Simulation summary

With HISS, we obtain for monoclinic Ga4AlAs3N2 (C2, No. 5) (at 16 GPa) a cell volume per atom of 15.1 Å³ per atom. With DFT-r2SCAN, we obtain for cubic FeVF6 (Fm-3m, No. 225) (on the lattice of FeNbF6) (remark: doubtful: the cells may be in different spin or electronic states, so their differences needn't come from the stated change; without LO-TO splitting) a highest optical phonon frequency at Γ of 345 cm^-1. Calculations on hexagonal CsNbS2 (P-6m2, No. 187) with DFT-r2SCAN (remark: without LO-TO splitting) yield a highest optical phonon frequency at Γ of 389 cm^-1. Calculations on cubic MgGaBi (F-43m, No. 216) with WC yield an E_form of -0.04 eV atom⁻¹. Calculations on monoclinic Si6CGe5 (C2, No. 5) with N12 (remark: doubtful: it includes the strain energy of another functional's geometry) yield an E_form of 0.13 eV atom⁻¹. Calculations on trigonal Hf4PtS6Se4 (P3m1, No. 156) with r²SCAN+D3(BJ)-ATM yield a cell volume per atom of 23.0 Å³ per atom. With DFT-HSE06, we obtain for V2Pt3Zn (P4/mmm) a lowest zone-centre optic mode frequency (negative when imaginary) of 68.09 cm^-1. Calculations on orthorhombic HfNb3C4 (Cmmm, No. 65) with WC yield a calculated band gap of 0.00 eV. Calculations on cubic TaAl (P213, No. 198) with DFT-PBEsol yield a N(E) within ~0.2 eV of EF of 0.817 states/eV per atom. With HISS+SOC, we obtain for L21 ZrNi2Ga a calculated band gap of 0.00 eV. In experiments on it, the band gap is 0 eV (L2_1 Heusler, a metal, no gap). With PET-OMAD-S (machine-learned potential), we obtain for orthorhombic AgBiSnS4 (Imma, No. 74) a bulk modulus B0 of 61 GPa. With DFT-PBEsol, we obtain for hexagonal InGaBP3 (P63mc, No. 186) an E_form of -0.01 eV atom⁻¹. Calculations on hexagonal NbNiSi (P63mc, No. 186) with AM05 yield a N(E) within ~0.2 eV of EF of 0.622 states/eV per atom. With DFT-r2SCAN, we obtain for tetragonal Y2CuZnAs2O2 (P-4m2, No. 115) a cell volume per atom of 16.8 Å³ per atom. With DFT (LDA), we obtain for trigonal GeSi5 (P3m1, No. 156) (-0.75% biaxial strain in the (0001) plane) a calculated band gap of 0.35 eV. Calculations on MoTaW4 (Cmmm) with EAM (force field) yield a cell volume per atom of 16.1 Å³ per atom. Calculations on tetragonal Ag2CdSe4 (I41/a, No. 88) with DFT-PBEsol yield a calculated band gap of 0.00 eV. Calculations on orthorhombic ScInZr2N4 (Cmmm, No. 65) with DFT-r2SCAN yield an e-ph coupling constant of 0.588 and an electronic MFP λe (T = 300 K) of 5.624 nm. Calculations on tetragonal MoAl2Cu (P4/mmm, No. 123) with MS-B86bl yield an E_form of -0.13 eV atom⁻¹. Calculations on NaBiTi2O6 (Imm2) with DFT-r2SCAN (remark: doubtful) yield an E_form of -2.63 eV atom⁻¹. Calculations on tetragonal ordered InP0.8Sb0.2 (I-4, No. 82) with DFT-PBEsol yield an elastic stiffness c13 of 47.97 GPa, an elastic stiffness c33 of 86.88 GPa, an elastic stiffness c44 of 39.04 GPa, a VRH Poisson's ratio of 0.292, an empirically predicted hardness HV of 4.443 GPa and an isotropic aggregate VP of 4.452 km/s. With DD-r²SCANH+SOC, we obtain for monoclinic Pb2Nb2O7 (C2/m, No. 12) (on the lattice of Sn2Nb2O7) a calculated band gap of 3.92 eV. With evGW0@r²SCAN, we obtain for CdSiS3 (R-3) a calculated minimum direct band gap of 2.805 eV. With SevenNet-0 (machine-learned potential), we obtain for monoclinic AuSnIn2 (Pm, No. 6) a cell volume per atom of 25.6 Å³ per atom.